MACE-MPA-0 (machine-learned potential) gives ZnMgO2 (Cm, no. 8) a total energy with respect to the C2/m-ordered phase of -0.653 meV per atom. PET-OMAD-S (machine-learned potential) gives Pb4S3Te (P1, no. 1) a total energy with respect to the C2/m-ordered phase of -0.009 meV per atom. DFT (PBEsol) gives Pb2SSe (C2/m, no. 12) (remark: doubtful: it includes the strain energy of another functional's geometry) a total energy with respect to the C2/m-ordered phase of -2.083 meV per atom. PET-MAD-S 1.6+D3(BJ) (machine-learned potential) gives ScYN2 (P2/m, no. 10) a total energy with respect to the C2/m-ordered phase of 34.65 meV per atom.